* MgAl<sub>2</sub>TiO<sub>6</sub> [R3], under uniaxial strain of -1.2% in the [0001] direction: rigid-ion Morse (force field) frequency of the lowest Γ-point optical mode (negative values denote imaginary frequencies) 232.0 1/cm
* MgCuF<sub>4</sub> [P2<sub>1</sub>/c], constrained to the MgAgF<sub>4</sub> lattice: PBEsol frequency of the lowest Γ-point optical mode (negative values denote imaginary frequencies) 96.44 1/cm